DFT results

Formula	Symmetry	Functional	Result
Sc6Mn2Ga	Immm	r2SCAN	average Bader volume of Sc 15.4 Å³; average Bader volume of Mn 29.8 Å³; average Bader volume of Ga 36.5 Å³
In2Pa2Se5	Cmce	r²SCAN+rVV10	average Bader volume of In 29.1 Å³; average Bader volume of Pa 20.3 Å³; average Bader volume of Se 29.5 Å³
V2FeB2	P4/mbm	r2SCAN	average Bader volume of V 8.6 Å³; average Bader volume of Fe 11.1 Å³; average Bader volume of B 9.3 Å³
Zr5In2Ge2	Cmce	r2SCAN	average Bader volume of Zr 17.0 Å³; average Bader volume of In 30.6 Å³; average Bader volume of Ge 23.4 Å³
Rh5Ga2Sb	Pbam	r2SCAN	average Bader volume of Rh 16.0 Å³; average Bader volume of Ga 11.4 Å³; average Bader volume of Sb 14.8 Å³
BaGaGeH	P3m1, No. 156	r2SCAN	average Bader volume of Ba 26.8 Å³; average Bader volume of Ga 19.0 Å³; average Bader volume of Ge 30.8 Å³; average Bader volume of H 8.5 Å³
YRh2Ir intermetallic	R-3m, No. 166	r2SCAN	average Bader volume of Y 14.5 Å³; average Bader volume of Rh 17.6 Å³; average Bader volume of Ir 19.4 Å³
Cs2(SH)I	P21/m	r²SCAN+rVV10	average Bader volume of Cs 37.9 Å³; average Bader volume of H 7.0 Å³; average Bader volume of S 37.3 Å³; average Bader volume of I 51.0 Å³
CaCo4Ga8	I4/mmm	r2SCAN	average Bader volume of Ca 12.6 Å³; average Bader volume of Co 13.2 Å³; average Bader volume of Ga 15.1 Å³
AsHO5Zn2	Pnnm, No. 58	r2SCAN	average Bader volume of Zn 9.5 Å³; average Bader volume of H 2.9 Å³; average Bader volume of As 7.7 Å³; average Bader volume of O 14.6 Å³
C16H8BrClF3NO	P-1	r²SCAN+rVV10	average Bader volume of C 9.7 Å³; average Bader volume of H 6.4 Å³; average Bader volume of O 13.9 Å³; average Bader volume of N 16.4 Å³; average Bader volume of Br 32.6 Å³; average Bader volume of Cl 28.9 Å³
Zr3Ru2Ga4 intermetallic	C2/m, No. 12	r2SCAN	average Bader volume of Zr 15.0 Å³; average Bader volume of Ru 20.3 Å³; average Bader volume of Ga 18.0 Å³
Sc3Zr3FeTe2 (scandium zirconium iron telluride)	P-62m, No. 189	r2SCAN	average Bader volume of Sc 13.4 Å³; average Bader volume of Zr 20.6 Å³; average Bader volume of Fe 25.5 Å³; average Bader volume of Te 34.3 Å³
CsCo2F6 (cesium cobalt fluoride)	I41/amd, No. 141	r²SCAN+U	average Bader volume of Cs 37.2 Å³; average Bader volume of Co 7.9 Å³; average Bader volume of F 14.2 Å³
RbLaCr2O8	P4/nnc	r2SCAN	average Bader volume of Rb 27.3 Å³; average Bader volume of La 18.1 Å³; average Bader volume of Cr 7.1 Å³; average Bader volume of O 15.9 Å³
CaNi5Si2	Immm	r2SCAN	average Bader volume of Ca 12.4 Å³; average Bader volume of Ni 13.6 Å³; average Bader volume of Si 12.7 Å³